Formula; Space group; System; observed; Method; Remark; Result
ordered BaZr0.5Ti0.5O3; Fm-3m, no. 225; +3% uniaxial strain along [001]; -; LDA; -; "density 6.305 g/cm³; mean distance to the nearest neighbour 2.153 Å; shortest distance from Zr to its first shell of neighbours 2.072 Å; longest distance from Zr to its first shell of neighbours 2.131 Å; mean transverse strain -0.642 %"
rock-salt lutetium monosulfide; Fm-3m, no. 225; -; -; MACE-MPA-0 (machine-learned potential); without LO-TO splitting; highest zone-center phonon frequency 259 cm⁻¹
double perovskite Ba2ScNbO6; -; -; Ba2ScNbO6 (phase not stated): static permittivity = 35.7 (ceramic, microwave); PBE; -; static dielectric constant 64.8
Li1 Na5 S6; Amm2, no. 38; -1.5% biaxial strain in the (001) plane; -; PBE; -; volume 21.6 Å³ per atom
Ba1 Bi1 Br1 O2; I4mm, no. 107; -; -; PBEsol; -; "lattice constant a 4.058 Å; lattice constant c 13.45 Å; density 6.872 g/cm³; mean distance to the nearest neighbour 2.545 Å"
Al1 Cu1 Mn2; Pmmm, no. 47; -; -; r2SCAN; -; "density of states within about 0.2 eV of the Fermi level 0.609 states/eV per atom; mean Fermi velocity 3.736 10⁵ m/s; spin polarisation near the Fermi level -53.07 %; largest spin moment on one atom 3.259 μB"
Pt2Si; I4/mmm; +1.5% uniaxial strain along [001], other dimensions held; -; CHGNet 0.3.0 (machine-learned potential); -; lowest optical phonon at the zone centre (negative if imaginary) 69.44 cm⁻¹
Hf2 Se8 V1 Zr1; P-3m1, no. 164; -; -; PBE+rVV10L; doubtful: it includes the strain energy of another functional's geometry; formation energy -1.13 eV per atom